Simulation summary

When a missing oxygen atom next to a substitutional sulfur impurity at the oxygen site in α-quartz SiO2 [P3_221] (charge +1, spin 1/2, about C1 symmetry, nucleus: O with 2 Si at 1.61 to 1.63 Å, 1.63 Å from the atom with the most spin) is calculated with DFT-HSE06 (remark: this charge is never the stable one), the principal ¹⁷O hyperfine value (smallest in size) is -23.5 MHz, the principal ¹⁷O hyperfine value (middle in size) is -24.5 MHz, the principal ¹⁷O hyperfine value (largest in size) is -59.3 MHz and the core-polarization part of the isotropic ¹⁷O hyperfine coupling is 8.92 MHz.
When a substitutional nitrogen impurity at the oxygen site next to a substitutional gallium impurity at the aluminum site in α-Al2O3 (charge 0, spin 1/2, about C1 symmetry, nucleus: O with 4 Al at 1.87 to 2.02 Å, 2.66 Å from the atom with the most spin) is calculated with DFT-HSE06, the principal ¹⁷O hyperfine value (smallest in size) is -8.00 MHz, the principal ¹⁷O hyperfine value (middle in size) is -8.02 MHz, the principal ¹⁷O hyperfine value (largest in size) is -30.4 MHz and the core-polarization part of the isotropic ¹⁷O hyperfine coupling is 5.81 MHz.